Hf-Zr-Mn-Zn compound Hf5ZrMnZn5 (Imm2, No. 44)
functional: hybrid DFT (HSE06)
calculated band-gap energy: 0.00 eV

Bi2Sb4STe8 (Cm, No. 8), isolated sheet, 2 monolayers
functional: HSEsol+SOC
calculated band-gap energy: 0.24 eV